TiMo intermetallic (No. 59), (010) face, 7.9 Å thick film by DFT-HSE06 => work function 3.35 eV
NiAuAgIn2 (P3m1), (11-20) surface, 8.8 Å film by HISS => work function 4.42 eV
(101) L10 VRh surface, 4.3 Å thick film by rev-vdW-DF2 (remark: doubtful: the cells may differ in a second way, such as a distortion that only some of them made, so their differences needn't come from the stated change) => work function 4.98 eV
Ti2CuAl3 intermetallic (No. 194), (10-10) face, 13.3 Å thick film by DFT-r2SCAN => work function 4.11 eV